With optPBE-vdW, we obtain for orthorhombic Cr1 Ga1 S3 (space group Cmc2₁) a magnetic moment per atom of 0.6 Bohr magnetons per atom.
Calculations on cubic Fe2 Mn1 Si1 (space group Fm3̄m) ([110]–[001] shear strain: +3.6%) with v2-sregTM yield a magnetic moment per atom of 0.7 Bohr magnetons per atom. When unstrained Fe2 Mn1 Si1 (L21, Fm-3m) is measured, the saturation moment per atom is 0.44 μB (spontaneous magnetisation at 4.2 or 5 K).
Calculations on D03 Fe₃Ga ([001]–[110] shear strain: +6.75%) with TM yield a magnetic moment per atom of 1.7 Bohr magnetons per atom.
With PBEsol+SOC, we obtain for rhombohedral F6 Ni1 Sn1 (space group R3̄) (external pressure of 10 GPa) a magnetic moment per atom of 0.2 Bohr magnetons per atom.